First-principles data

unsupported 4-cation-layer slab model of the rutile (P42/mnm) TiO₂ (110) surface, double-sided adsorption, 1 H₂O per side per (2×1) cell of 38 Å²; r2SCAN+rVV10 (remark: not checked against measurements; these methods wrongly put other TiO2 phases below rutile); energy relative to bulk rutile (P42/mnm) and isolated H₂O at 0 K 122.7 meV per cation